Computed values

the gas-phase reaction Si2Cl6 + HF → Si(SiCl3)FCl2 + HCl
functional: r2SCAN-D4//PBE0-D3(BJ)
reaction enthalpy change, ΔH_rxn (298 K): -45.1 kJ mol⁻¹

bare Cu(111), surface Cu atom (bonded to 9 Cu, and to Ge of the adsorbate; level with the adsorbate-free surface's top heavy atom) beside intact adsorbed GeH2, coverage 1.14 per nm²
functional: r2SCAN ΔSCF on r2SCAN+rVV10 geometries
remark: its lab check passed, but had no case like this; at best metastable, as a reacted form is lower
BE(Cu 2p3/2) relative to the Fermi edge with single-line experimental calibration: 932.86 eV
Cu 2p3/2 binding energy shift relative to the substrate peak: 0.06 eV
initial-state term of ΔEB(Cu 2p3/2) relative to the substrate line: 0.12 eV
Cu 2p3/2 core-level shift from the substrate line (final-state part only): -0.06 eV

N(CH3)2 ligand loss from Al(N(CH3)2)(Me-amd)* to give Al(Me-amd)* and N(CH3)2* on the Al/Rh termination of RhAl(110), Me-amd: N,N'-dimethylacetamidinate
functional: harmonic transition-state theory on RPBE//rev-vdW-DF2
log10 kf(200 °C) in s⁻¹: 4.1
log10 kf(300 °C) in s⁻¹: 5.7
log10 kf(400 °C) in s⁻¹: 6.8
log10 of the backward rate constant in site⁻¹ s⁻¹ at 300 °C and unit coverages: 7.5

Ce-substituted Hf0.5Zr0.5O2 (monoclinic, P21/c) with a Ce cation fraction of 9.38%, stress-free, one quasi-random Zr15Hf14Ce3O64 cell
functional: r2SCAN+rVV10
effective coordination number of Ce: 6.7
d_mean(Ce), bond length: 2.251 Å
effective coordination number of Hf: 6.7
d_mean(Hf), bond length: 2.132 Å
effective coordination number of Zr: 6.7
d_mean(Zr), bond length: 2.146 Å

cubic trimolybdenum silicide [Pm-3n], B substituting for Mo in an off-center position
functional: DFT (r2SCAN)
remark: not checked against measurements
relative formation energy of B (most stable site = 0) under extreme Mo-rich conditions, at which a native defect forms at no energy cost: 2.95 eV
relative formation energy of B (most stable site = 0) under extreme Si-rich conditions, at which a native defect forms at no energy cost: 0.00 eV
formation energy above that of the most favorable B site, for chemical potentials at the middle of their allowed range: 1.00 eV

Fe_4 on graphene, lowest form found, unreacted with the surface
functional: DFT (PBEsol)
remark: the same calculation in r2SCAN+rVV10 missed its lab check
Eb/n relative to isolated adatoms (positive = attractive): 1.57 eV
E_(N−1) + E1 − EN (adsorbed clusters and isolated adatom): 2.55 eV
formation energy per atom with respect to bulk metal: 2.64 eV
cohesive energy per atom of the adsorbed cluster, including its bonding to the surface, vs. free atoms (positive = bound): 3.02 eV
reaction energy for dissociation into adsorbed fragments of 2 and 2 atoms: 3.87 eV

4H-SiC [P63mc], vacancy of C next to a vacancy of Si, 4H polytype, charge -3, spin 1/2, on the hexagonal site of C and the quasi-cubic site of Si, about Cs symmetry, nucleus: Si with 3 C at 1.87 to 1.90 Å, with the most spin
functional: PBEsol on HSE06 geometries
net unpaired spin inside the atomic Voronoi polyhedron: 0.325 electrons

the reaction Al(CH3)3* + MoOCl3* → Al(CH3)3Cl* + MoOCl2* on Mo(110)
functional: harmonic transition-state theory on RPBE//rev-vdW-DF2
remark: a pose with a barely broken bond is lower; only an estimate, as no saddle converged
log10 of the backward rate constant in site⁻¹ s⁻¹ at 300 °C and unit coverages: 2.0

gas-phase reaction PtF2 → PtF + F
functional: r2SCAN-D4//PBE0-D3(BJ)
remark: not checked against measurements; spin-orbit coupling is treated only roughly; the program warned about an electronic state
molar enthalpy of reaction at 298 K: 481.7 kJ mol⁻¹

gas-phase reaction NiBr2 + NH3 → NiBr(NH2) + HBr
functional: transition-state theory on r2SCAN-D4//PBE0-D3(BJ)
remark: not checked against measurements; the saddle lies below the separated products; the barrier from the reactants' complex may be much higher
log10(k_obs/s⁻¹) under pseudo-first-order conditions, 100 Pa co-reactant, 200 °C: -4.4
log10(k_obs/s⁻¹) under pseudo-first-order conditions, 100 Pa co-reactant, 300 °C: -3.0
log10(k_obs/s⁻¹) under pseudo-first-order conditions, 100 Pa co-reactant, 400 °C: -1.9

hydroxylated m-HfO2(-111) slab with 2.3 singly coordinated and 2.3 bridge-bonded OH groups per nm² of surface, surface Hf atom (bonded to 6 O, and to N of the adsorbate; 1.8 Å below the adsorbate-free surface's top heavy atom; one of 2 alike) beside the adsorbed product of the step O-Hf(NMe2)3* + H2O → O-Hf(NMe2)2(OH)* + HNMe2 (earlier: Hf(NMe2)4 binds at O-H and loses NMe2 as HNMe2), coverage 0.76 per nm²
functional: PBEsol ΔSCF on r2SCAN+rVV10 geometries
remark: its lab check passed, but had no case like this; its calibration, in a metal, may not carry over; the product may have lower forms; less sure for a transition metal in a compound
binding energy Eb of the hafnium 4f7/2 level with respect to the vacuum level of the surface without adsorbates (calibrated to one measured line): 20.97 eV

Co(0001) at full monolayer H* coverage on fcc sites, reaction SiMe3(NMe2) → SiMe3* + NMe2* (with further changes of bonds; SiMe3(NMe2) = (dimethylamino)trimethylsilane), 0.84 nm² cell, gas at 10 Pa
functional: transition-state theory on rev-vdW-DF2//r2SCAN+rVV10
remark: this method missed its lab check on sticking probabilities; a product has no bond to the surface, and might desorb; another reaction may be faster; other bonds change too; the product can fall back, so it assumes a further step that takes 1 s; with estimated vibrations
lg(r_net / s⁻¹) per site, competing pathways excluded, T = 150 °C: -30.7
lg(r_net / s⁻¹) per site, competing pathways excluded, T = 250 °C: -27.4
lg(r_net / s⁻¹) per site, competing pathways excluded, T = 350 °C: -25.1
lg(r_net / s⁻¹) per site, competing pathways excluded, T = 450 °C: -23.4

O interstitial defect in amorphous Ga2O3, at a site where it rests at charge 0 as a peroxide ion, with O bonded to Ga at 1.89 Å, Ga at 2.02 Å, and O bonded to Ga at 1.88 Å, Ga at 2.05 Å
functional: DFT (r2SCAN)
remark: a learned potential made the glass; not checked against measurements, and a related check on crystals missed; the RPA puts such levels lower in energy; one site in one model
transition level ε(2-/0) measured down from the CBM: 1.48 eV

CsCl-type RuAl(110) with one H adatom per surface cell, 101 Å² surface cell
functional: DFT (r2SCAN)
d_Ru-H (mean, added atom–substrate bonds): 1.79 Å

WCl5 adsorbed on a bare MgO(100) slab, coverage 0.71 per nm², intact
functional: rev-vdW-DF2//r2SCAN+rVV10
remark: not checked against measurements; a bond of the surface opens
adsorption energy E_ads (negative = exothermic): -2.61 eV

Nb(110) with 0.8 F/nm² on the terrace, etch step *NbO + *F → NbOF(g) (the Nb is an adatom, and takes F from the terrace), 1.23 nm² cell
functional: RPBE//r2SCAN+rVV10
remark: not checked against measurements; its electronic state is in doubt
ΔE_rxn before desorption of the products: 0.05 eV
ΔE_rxn with the product adsorbed in its lowest-energy form found: -0.36 eV

amorphous Ga-Zn-O with Ga:Zn = 1:2, Ga atom (neighbours O at 1.86, 1.88 and 1.94 Å; nearest metal Zn at 3.17 Å; 1.72 Å from the defect) with the most spin in its sphere at an O vacancy (charge +1; the missing O was bonded to 2 Ga and 2 Zn; nearest metals Ga at 1.7 Å, Zn at 2.4 Å, Zn at 2.7 Å, Ga at 2.9 Å and Zn at 3.3 Å)
functional: LAK on r2SCAN geometries
remark: a learned potential made the glass; it may ionize in a larger cell; this form is never the stable one in HSE06
s-like net spin within the atom's PAW radius: 0.190 electrons
np↑ − np↓ within the atomic PAW sphere: 0.118 electrons
nd↑ − nd↓ in the atom's PAW sphere: -0.005 electrons

a-In–Ga–Zn–O with cation ratio In:Ga:Zn = 2:1:2, In atom (neighbours O at 2.03, 2.04, 2.10, 2.22 and 2.53 Å; nearest metal Zn at 3.04 Å; 2.27 Å from the defect) at an O vacancy (charge +2; the missing O was bonded to 2 In and 2 Zn; nearest metals Zn at 1.8 Å, In at 2.3 Å, Zn at 2.9 Å, In at 2.9 Å and Zn at 3.2 Å)
functional: DFT (r2SCAN)
remark: not checked against measurements; a learned potential made the glass; without the cell's charged background, about 0.2 eV higher per unit of positive charge; with the core hole its sign may differ
In 1s binding energy shift in the initial-state approximation, relative to the In mean in the pristine film: 0.23 eV
defect-induced initial-state shift in the In 1s binding energy of the same atom: 0.56 eV

elementary step *Ru(hfac)(CO) → *Ru(CO) + *hfac over Ru(0001), hfac: hexafluoroacetylacetonate
functional: rev-vdW-DF2
remark: this method puts whole depositions too far uphill
reaction energy relative to isolated adsorbed species, without coadsorbate interactions: 0.11 eV

gas-phase dissociative ionization e⁻ + WOCl4(NCMe) → WOCl3(NCMe) + Cl⁺ + 2 e⁻, NCMe: acetonitrile
functional: PBE0-D3(BJ)//ωB97X-D3(BJ)
remark: not checked against measurements
minimum energy thermochemically required for the reaction at 0 K: 15.49 eV

gas-phase ion-pair dissociation e⁻ + ZrF3(NH2) → ZrF2(NH2)⁺ + F⁻ + e⁻
functional: ωB97M-V//ωB97X-D3(BJ)
remark: not checked against measurements
minimum energy thermochemically required for the reaction at 0 K: 10.38 eV

clean Si(001)-(2×1) surface, reaction SiH4(g) → SiH3* + H* (dissociative adsorption; SiH3 goes to the Ge atom and H to the Si atom) at neighbouring atoms of two dimers in one row (bare Si and bare Ge), 2.36 nm² cell
functional: transition-state theory on RPBE//r2SCAN+rVV10
remark: r2SCAN+rVV10 missed its lab check on barriers; a state with two lone dangling bonds may have a lower, spin-polarized form
log10 of the gas-surface reaction rate in s⁻¹ per free site at a reactant gas pressure of 1 Torr and 400 °C: -1.6
log10 of the gas-surface reaction rate in s⁻¹ per free site at a reactant gas pressure of 1 Torr and 600 °C: -0.5
log10 of the gas-surface reaction rate in s⁻¹ per free site at a reactant gas pressure of 1 Torr and 800 °C: 0.2
log10 of the gas-surface reaction rate in s⁻¹ per free site at a reactant gas pressure of 1 Torr and 1000 °C: 0.8

bare amorphous InGaZnO4, C atom (bonded to 3 H and C; 0.5 Å above the adsorbate-free surface's top heavy atom; one of 3 alike) of intact adsorbed Si(OEt)4, coverage 0.86 per nm²
functional: HSE06 ΔSCF on r2SCAN+rVV10 geometries
remark: its lab check passed, but had no case like this; one small patch, and a learned potential made the glass; at best metastable, as a reacted form is lower
binding energy Eb of the carbon 1s level with respect to the vacuum level of the surface without adsorbates (calibrated to one measured line): 290.26 eV

the reaction AlH2(N(CH3)3)* → AlH2* + N(CH3)3* on Al-terminated Al3Ta(110)
functional: r2SCAN+rVV10//rev-vdW-DF2
remark: the same calculation in rev-vdW-DF2 missed its lab check
activation energy (Ea) relative to the adsorbed reactant state: 0.81 eV